Computed values

r²SCAN on r²SCAN+rVV10 geometries gives a surface S atom (bonded to H and Zn, and to O of the adsorbate; donating an H bond to S; 0.2 Å below the adsorbate-free surface's top heavy atom) beside reacted atomic O (turned into OH (with H from the slab, on S)) on zinc-blende ZnS(110) at 1 ML H₂S (one per top Zn), a third of it split into SH and H (surface coverage 0.82 nm⁻²) (remark: the surface is metastable, as it has a lower form; other products may be lower) a net Bader charge of the sulfur atom in the ground state of 0.48 e.